Computed values

r²SCAN run on ordered Rb0.25K0.75Te (P-6m2, No. 187) finished: magnetic moment = 0.00 μB per atom
r²SCAN run on Li3Ba2F7 (P-42_1m, No. 113) finished: volume = 15.1 Å3/atom
r2SCAN with independent particles and HSE06's gap, where absorption reaches 1 per μm run on CaZnTi2O6 (P4_2mc, No. 105) (remark: 0.34 eV above the gap) finished: photon energy at α = 1 × 10⁴ cm⁻¹ = 3.96 eV
r²SCAN run on ordered Ga0.75Al0.25SnO4B (P-1, No. 2) finished: magnetic moment = 0.00 μB per atom
r²SCAN run on CaRe2O8 (P-3m1, No. 164), nonmagnetic calculation finished: calculated minimum direct band gap = 4.72 eV
DD-r2SCANH with spin-orbit coupling run on Cs2PdS2 (Immm) finished: difference between the lowest direct and fundamental band gaps (E_dir − Eg) in DD-r2SCANH = 0.44 eV
r²SCAN run on NaCa (Pm-3m, No. 221) finished: formation energy per atom = 0.08 eV atom⁻¹
an optimally tuned hybrid with spin-orbit coupling run on K2MoSe4 (P2_1/m, No. 11) finished: calculated energy gap = 2.00 eV
PBEsol run on LiMg4In (Cmmm) finished: ρ(300 K) = 8.1 micro-ohm cm
r2SCAN+rVV10 run on NaBaCeSbO6 (F-43m, No. 216) finished: formation energy per atom = -2.67 eV atom⁻¹
r2SCAN+rVV10 run on RbInBr2 (P4/mmm, No. 123) finished: magnetic moment = 0.00 μB per atom
r²SCAN run on cubic perovskite CsZnF3 finished: magnetic moment = 0.00 μB per atom
DD-r2SCANH with spin-orbit coupling run on BaTe3 (P-42_1m, No. 113) finished: calculated energy gap = 1.41 eV
HSE06 run on RbGeCl2F (P2_1/m, No. 11) finished: calculated minimum direct band gap = 5.29 eV
LDA against the same structure run on Na3PO4 (Pmn21), compare: structure finished: LDA energy above the lower-energy polymorph in the trial report = 11 meV atom⁻¹
r2SCAN+rVV10 run on CsMgCl3 (P6_3/mmc, No. 194) finished: maximum zone-center phonon frequency without the nonanalytic correction = 389 cm^-1, phonon frequency ω of the strongest Raman-active mode with 120 < ω < 400 cm⁻¹ = 257 cm^-1, Raman scattering efficiency of the strongest peak in the 120–400 cm⁻¹ range = 49.8 10⁻⁹ per cm and steradian, Raman efficiency summed over all non-longitudinal modes between 120 and 400 cm⁻¹ = 78.2 10⁻⁹ per cm and steradian, peak area of the strongest Raman mode in the 120–400 cm⁻¹ region normalized to the area of the entire spectrum = 55 %
HSE06 run on half-Heusler TaRuSb finished: calculated minimum direct band gap = 2.59 eV
r2SCAN+rVV10 run on Hg3Ga2S2Br4 (P-1) finished: formation energy per atom = -0.66 eV atom⁻¹
r²SCAN run on Ca3Pb4Ge (I4/mcm, No. 140) finished: calculated energy gap = 0.00 eV
r2SCAN, from the optical spectrum run on NbMoSeS2 (P-1, No. 2) finished: Drude plasma frequency = 1.61 eV
PBEsol run on CaCuZn (Pnma, No. 62), wavelength: 555, thickness: 10 finished: minimum plasma energy over polarizations = 4.23 eV, ratio of the second-largest to the largest principal plasma energy = 0.77, reflectance (555 nm) = 73 %, localized surface plasmon resonance quality factor −ε1/ε2 at 555 nm = 1.14, CIE 1976 lightness (L*) = 88, a* (CIE 1976 L*a*b*) = -5
HSE06 run on Li2Mg2O3 (R-3m, No. 166) finished: calculated energy gap = 6.66 eV
r2SCAN+rVV10 run on KVBr6 (C2/c) finished: ε(0) = 43.4
r²SCAN run on LiCN2H (R3, No. 146) finished: formation energy per atom = -0.44 eV atom⁻¹
PBEsol, harmonic run on LaAu3In4 (P4/mmm, No. 123), element: La finished: PBEsol frequency of the lowest zone-center optical mode (imaginary given as negative) = 33 cm^-1, PBEsol wavenumber of the highest mode at q = 0 with no LO-TO correction = 163 cm^-1, lowest cell-doubling zone-boundary phonon frequency from PBEsol (imaginary frequencies given as negative) = 21 cm^-1, GGA-PBEsol frequency of the leading phonon instability (negative, 0 if absent) = 0 cm^-1, maximum lattice vibrational frequency at the PBEsol level = 182 cm^-1, ⟨ωph⟩ from PBEsol = 96 cm^-1
r²SCAN run on YSn3As4 (I4/mmm, No. 139) finished: volume = 24.3 Å3/atom
r2SCAN+rVV10 run on Sr3Cu4 (R-3m, No. 166) finished: mass per unit volume = 4.60 g/cm3, energy relative to competing phases = 17 meV atom⁻¹, cohesive energy Ec = 3.22 eV atom⁻¹, Fermi-level density of states = 0.49 per eV per atom
r²SCAN run on ordered LiCd0.5Zn0.5P (R3m, No. 160) finished: magnetic moment = 0.00 μB per atom
a calculation of effective masses (r2SCAN on HSE06+D3's structure, without spin-orbit coupling) run on ZrSe2 (P-3m1, No. 164) finished: hole effective mass in the lightest direction = 0.16 m_e, largest principal effective mass of holes = 1.44 m_e, vertical energy spacing from the valence band edge to the next band below = 0.21 eV, smallest splitting between the lowest and next conduction bands near the conduction band minimum = 2.38 eV, smallest energy separation to the next band among states near the valence band maximum = 0.13 eV, magnitude of the exchange splitting of the conduction band edge = 0.00 eV
PBEsol run on AgAuS (C2/m, No. 12) finished: magnetic moment = 0.00 μB per atom
GW (G₀W₀@r2SCAN) run on PtAsP (P2_13, No. 198) finished: calculated energy gap = 1.09 eV
r2SCAN+rVV10 run on KSH (R3m) finished: volume = 22.3 Å3/atom